crystal & space group & case & method & remark & result \\
\hline
Sc2InAlN4 & P4/mmm & (110) surface, 11.1 Å film & HSE & - & theoretical E_g 1.51 eV \\
CsCaMnCl6 & C2 & (100) surface, 3.5 Å film & GGA-PBEsol & - & surface energy per unit area 0.16 J/m^2 \\
AuAgIn & I4mm, tetragonal & - & GGA-PBEsol & doubtful & average v_F 11.23 10⁵ m/s \\
TiS & P-6m2, hexagonal & substitutional oxygen on the sulfur site (O(S)), substitution level 1/18 & r²SCAN & doubtful & substitution energy -0.69 eV \\
PtPd8Zn2 & C2/m, monoclinic & (100) surface, d_slab = 13.4 Å & mBEEF & - & work function 4.60 eV \\
wurtz-stannite Ag2CdSiS4 & - & substitutional antimony on the silicon site (Sb(Si)), substitution level 1/4 & B3PW91 & - & theoretical energy gap between occupied and unoccupied states 1.068 eV; total magnetic moment per cell 0.998 μ_B; largest local magnetic moment (spin contribution) 0.188 μ_B \\
ZrS2I2 & P-1, triclinic & 2D sheet, 2-layer & LDA & - & E_vac − E_CBM 4.83 eV \\
InNbO4 & C2/m, monoclinic & (110) surface, d_slab = 11.1 Å & HSE & - & surface energy per unit area 0.67 J/m^2 \\
Fe5GaP & P4/mmm, tetragonal & neutral gallium-on-phosphorus antisite defect (Ga(P)), 28-site supercell, all Δμ = 0 relative to the elemental phases & LDA & doubtful: it includes the strain energy of another functional's geometry & ΔE_f 2.30 eV \\
P4N6O & Pnnm, orthorhombic & (010) surface, d_slab = 6.9 Å & PET-OMAD-S (machine-learned potential) & - & surface energy per unit area 1.10 J/m^2 \\
Zn2SiO4 phase II & - & substitutional nickel on the zinc site (Ni(Zn)), substitution level 1/8 & r²SCAN & - & substitution energy 1.73 eV \\
SiP & - & substitutional germanium on the silicon site (Ge(Si)) in a sheet, substitution level 1/32 & HSE & - & E_vac − E_CBM 4.33 eV \\